{"formula": "PdLi2H4", "sg": "I4/mmm, tetragonal", "xc": "EV93", "directionally averaged hole effective mass (harmonic mean) [m0]": 1.446}
{"formula": "MgSb4O8", "sg": "P-1, triclinic", "xc": "r²SCAN+D3(BJ)-ATM", "directionally averaged hole effective mass (harmonic mean) [m0]": 1.599}
{"formula": "Na2RbAs", "sg": "Fm-3m, cubic", "xc": "AM05", "directionally averaged hole effective mass (harmonic mean) [m0]": 0.147, "Voigt–Reuss–Hill shear modulus [GPa]": 9.36, "modulus of elasticity (Hill average) [GPa]": 24.26, "elastic stiffness coefficient c11 [GPa]": 36.40, "elastic stiffness coefficient c12 [GPa]": 11.64}
{"formula": "PdMgF6", "sg": "Fm-3m, cubic", "xc": "HLE17", "remark": "doubtful", "directionally averaged hole effective mass (harmonic mean) [m0]": 3.885}
{"formula": "Rb2NaAgTiTe4", "sg": "C222", "xc": "PBEsol", "directionally averaged hole effective mass (harmonic mean) [m0]": 0.624, "Voigt–Reuss–Hill shear modulus [GPa]": 7.46, "modulus of elasticity (Hill average) [GPa]": 19.35, "VRH Poisson's ratio": 0.297, "polycrystalline P-wave velocity [km/s]": 2.423}
{"formula": "AlAg2AsS4", "sg": "P1, triclinic", "xc": "HISS", "directionally averaged hole effective mass (harmonic mean) [m0]": 1.060, "Voigt–Reuss–Hill shear modulus [GPa]": 12.96, "modulus of elasticity (Hill average) [GPa]": 33.83, "VRH Poisson's ratio": 0.305, "polycrystalline P-wave velocity [km/s]": 3.317, "isotropic aggregate VS [km/s]": 1.757}
{"formula": "NbNaO2", "sg": "R3m, rhombohedral", "xc": "vdW-DF3-opt2", "directionally averaged hole effective mass (harmonic mean) [m0]": 0.690}
{"formula": "Al2GaAsP2", "sg": "Cm, monoclinic", "xc": "r2SCAN", "directionally averaged hole effective mass (harmonic mean) [m0]": 0.315}